First-principles data

crystal & space group & method & computed band gap [eV] \\
\hline
ordered Nb2Se1.5S1.5 & Pm & hybrid DFT (HSE06) & 0.00 \\